{"formula": "Cs2ZrGe3O9", "sg": "P63/m", "xc": "r²SCAN", "electric field gradient V_zz at Cs [×10²¹ V/m²]": 10.6, "Cs-site field-gradient asymmetry parameter": 0.00, "absolute value of the nuclear quadrupole coupling constant of cesium [MHz]": 0.883, "highest ν_NQR(Cs) [MHz]": 0.189, "electric field gradient V_zz at Zr [×10²¹ V/m²]": -2.95, "Zr-site field-gradient asymmetry parameter": 0.00}